Simulation summary

[r2SCAN meta-GGA] Mg2AuGa8 (P4/mmm): L* value = 93, a* value = 0.00, colour coordinate b* = -1, chroma C* = 1